Calculated properties

ordered Ba₀.₅Sr₀.₂₅Ca₀.₂₅Te [I4/mmm] by MS-B86bl => calculated E_g 2.04 eV
MgPb₄Te₄Se [C2/m] by LC-ωPBE+SOC => calculated E_g 3.87 eV
IrPdO₄ [Cmmm], biaxially strained by +1.5% in the (001) plane by M06-SX => calculated E_g 0.00 eV
W2Mo2Ge3Si5 [P4mm] by HSEsol => calculated E_g 0.00 eV
Ag₂HgSiO₄ [Pmn2₁] by r2SCAN+D3(BJ) => calculated E_g 0.27 eV
BaRh2Sn [R-3m], +1.5% uniaxial strain along [0001], other dimensions held by HSE => calculated E_g 0.00 eV
BaMg₃O₄ [Pm-3m] by GGA-PBEsol (remark: doubtful: the gap is so narrow that the bands may be crossed or inverted) => calculated E_g 0.08 eV
BaLaCuO₄ [I4mm], biaxially strained by +3% in the (001) plane by PBEsol+DMFT => calculated E_g 0.00 eV
Rb₂KIrCl₆ [I4/m] by r²SCAN => calculated E_g 2.39 eV
Ga₅NP₃As [R3m] by HSE => calculated E_g 0.00 eV
Cs3KTe2 [P-4m2] by PBEsol0 => calculated E_g 3.01 eV
SnGeO4 [I-4m2], -1% biaxial strain in the (001) plane by r2SCAN0 => calculated E_g 4.36 eV